Al1 In1 Se2 in C2/m, monoclinic (keeping the InAlS2 lattice) was studied in r2SCAN, where its lowest ω_opt(Γ) (< 0 if imaginary) equals 39.85 1/cm.
Within PBEsol, F1 Se1 Zn1 in C2, monoclinic ((001)-plane biaxial strain: +2.4%, cell clamped out of plane) is found to have a lowest ω_opt(Γ) (< 0 if imaginary) of 50.44 1/cm.
NbCu2 in I4/mmm was studied in vdW-DF, where its lowest ω_opt(Γ) (< 0 if imaginary) equals 140.0 1/cm.
Within PBEsol, As4 Ga2 Hg1 Sn1 in I-42m, tetragonal is found to have a lowest ω_opt(Γ) (< 0 if imaginary) of 41.37 1/cm, a mean phonon thermal conductivity κph at a temperature of 300 K of 4.825 W m-1 K-1, a c-axis κ_lat at room temperature of 4.186 W m-1 K-1 and an orientation-averaged phonon thermal conductivity at room temperature for isotopically pure material of 4.871 W m-1 K-1.
Cu1 Ga1 Nb4 in I422, tetragonal was studied in PBEsol, where its lowest ω_opt(Γ) (< 0 if imaginary) equals 109.2 1/cm.
Within HSE06, Sc1 W5 in Cmmm, orthorhombic is found to have a lowest ω_opt(Γ) (< 0 if imaginary) of 142.3 1/cm.
Within HSE06+D3(BJ), vanadium(IV) oxide in P63/mmc, hexagonal is found to have a lowest ω_opt(Γ) (< 0 if imaginary) of 39.94 1/cm.
MgNb2O6 in C2/m was studied in r2SCAN, where its lowest ω_opt(Γ) (< 0 if imaginary) equals -90.98 1/cm, its average ε∞ equals 4.124 and its polarization-averaged long-wavelength refractive index equals 2.031.
AgZn4Al2 in C2/m was studied in PET-OMAD-S (machine-learned potential), where its lowest ω_opt(Γ) (< 0 if imaginary) equals -61.94 1/cm.
As2 Cd1 Mg1 P2 Sn2 in P1, triclinic (under uniaxial strain of +3% in the [100] direction) was studied in PET-OMat-S (machine-learned potential), where its lowest ω_opt(Γ) (< 0 if imaginary) equals 58.57 1/cm.
Within PBEsol, Cu1 K1 Mg1 Se2 in P2/c, monoclinic is found to have a lowest ω_opt(Γ) (< 0 if imaginary) of -49.21 1/cm, an average ε∞ of 5.028 and a polarization-averaged long-wavelength refractive index of 2.242.
Nb1 Pd2 in Immm, orthorhombic (2 GPa) was studied in HSE06, where its lowest ω_opt(Γ) (< 0 if imaginary) equals 137.8 1/cm.